DFT results

When (2,4-dimethylpentadienyl)(ethylcyclopentadienyl)ruthenium adsorbed on amorphous Si3N4 with 4.3 NH2 and 4.3 NH per nm² (1.16 nm² cell) is calculated with transition-state theory on HSE06-D3(BJ)//r2SCAN+rVV10 (remark: not checked against measurements; one patch of a glass that a learned potential made; the slab has a lower form), the activation energy of non-dissociative desorption at 250 °C (Arrhenius) is 0.98 eV, the base-10 logarithm of the rate constant for desorption of the intact molecule in s⁻¹ at 150 °C is 6.4, the base-10 logarithm of the rate constant for desorption of the intact molecule in s⁻¹ at 250 °C is 8.7, the base-10 logarithm of the rate constant for desorption of the intact molecule in s⁻¹ at 350 °C is 10.2 and the base-10 logarithm of the rate constant for desorption of the intact molecule in s⁻¹ at 450 °C is 11.2.
We ran r2SCAN-D4//ωB97X-D3(BJ) on gaseous SiH2(iPr) (name: dihydrido(isopropyl)silicon) (remark: this method's mean absolute error is over its lab check's limit) and found that its AEA is 1.13 eV.